## AuSbSn (P4/nmm)
DFT (r2SCAN) results
average DOS within approximately ±0.2 eV of the Fermi level: 0.439 states/eV per atom
direction-averaged ω_p: 6.969 eV
ω_p (basal plane): 7.739 eV
Drude plasma frequency for light polarized along c: 5.091 eV
product of resistivity and electron mean free path, averaged over directions: 11.47 10⁻¹⁶ Ω m²
ρλ figure of merit for basal-plane transport: 9.809 10⁻¹⁶ Ω m²

## wurtzite MgSe (P63mc), +1.5% biaxial strain in the (11-20) plane, other dimensions held
M06-2X results
computed electronic band gap: 5.63 eV
lab value: unstrained MgSe (zinc blende, F-43m): band gap = 4.05 eV (300 K)